First-principles data

We ran transition-state theory on ωB97M-V//r2SCAN+rVV10 on the reaction O-H* + Hf(MeCp)2Me2 → O-Hf(MeCp)2Me* + CH4 (Hf(MeCp)2Me2 = dimethylbis(methylcyclopentadienyl)hafnium) at a full inhibitor layer of acetic acid (bound by AcOH + OH* → C2H3O2* + H2O; 3.4 per nm²) on amorphous SiO2 surface with an OH density of 4.1 nm⁻² (1.45 nm² cell, gas at 10 Pa) (remark: not checked against measurements; one patch of a glass that a learned potential made; the slab has a lower form; with estimated vibrations) and found that its log k (base 10, k in s⁻¹) for the surface reaction from the adsorbed state at 250 °C is -3.9.